N2H4(ad) → 2 NH2(ad) on Rh(111) (NH precoverage: 7.9 nm⁻²), A = 1.01 nm²
functional: harmonic transition-state theory on optB88-vdW//rev-vdW-DF2
remark: the same calculation in rev-vdW-DF2 missed its lab check on clean surfaces' barriers; the barrier may be too high, as the path starts above the reactants' lowest state; the layer rearranges into a higher form than its reference, and a lower one may exist; any barrier to entering the layer is left out
common logarithm of the reaction probability per surface collision from the gas phase at 300 °C, layer blocking not included: -6.5

decomposition of surface-bound MoO2Br2 to surface-bound MoOBr2 and O on Mo(110) already carrying 10.7 O adatoms per nm², A = 1.12 nm²
functional: harmonic transition-state theory on r2SCAN+rVV10//rev-vdW-DF2
remark: the same calculation in rev-vdW-DF2 missed its lab check on clean surfaces' barriers; the layer has a lower arrangement that the search missed; the saddle has no imaginary mode on a rigid slab; the layer rearranges into a higher form than its reference, and a lower one may exist; an earlier saddle may be higher; may be too fast, as any rise to the separated fragments isn't counted
common logarithm of the reaction probability per surface collision from the gas phase at 300 °C, layer blocking not included: 0.0

reaction Ru(C6H6)(tmm)* → Ru(CH2C(CH)CH2)(C6H6)* + H* on Ru(0001) precovered with 12.6 O per nm², 1.59 nm² cell, tmm: trimethylenemethane
functional: harmonic transition-state theory on r2SCAN+rVV10//rev-vdW-DF2
remark: the same calculation in rev-vdW-DF2 missed its lab check on clean surfaces' barriers; the barrier may be too low, as DFT didn't follow the whole path; any barrier to entering the layer is left out
common logarithm of the reaction probability per surface collision from the gas phase at 300 °C, layer blocking not included: -0.4

reaction AlH3(N(CH3)3)* → AlH3* + N(CH3)3* on Ir(111) precovered with 11.6 Al per nm², A = 1.03 nm²
functional: harmonic transition-state theory on optB88-vdW//rev-vdW-DF2
remark: the same calculation in rev-vdW-DF2 missed its lab check on clean surfaces' barriers; the barrier may be too high, as the path starts above the reactants' lowest state; the saddle has no imaginary mode on a rigid slab; the search may have missed a lower arrangement of the layer; may be too fast, as any rise to the separated fragments isn't counted
log10 γ at 300 °C, γ = reaction probability per gas-surface collision: 0.0

reaction Cu(acac)2* → Cu(acac)* + acac* on Al-terminated θ-CuAl2(001) precovered with 10.9 O per nm², 1.83 nm² cell, acac: acetylacetonate
functional: harmonic transition-state theory on r2SCAN+rVV10//rev-vdW-DF2
remark: the same calculation in rev-vdW-DF2 missed its lab check on clean surfaces' barriers; the layer has a lower arrangement that the search missed; the surface itself rearranges; counts from the reactant's rearranged layer; the top may be too high, as its layer is in a higher form than the reactant's; only an estimate, as no saddle converged; further bonds break past the saddle
common logarithm of the reaction probability per surface collision from the gas phase at 300 °C, layer blocking not included: 0.0

dissociation of adsorbed O2 into 2 O adatoms on Si-terminated tetragonal MoSi2(112) at an initial O coverage of 7.3 nm⁻², A = 1.24 nm²
functional: harmonic transition-state theory on rev-vdW-DF2
remark: this method missed its lab check on clean surfaces' barriers; the layer has a lower arrangement that the search missed; the surface itself rearranges; counts from the reactant's rearranged layer; the top may be too high, as its layer is in a higher form than the reactant's; may include a further rebuilding of the surface; any barrier to entering the layer is left out
common logarithm of the reaction probability per surface collision from the gas phase at 300 °C, layer blocking not included: 0.0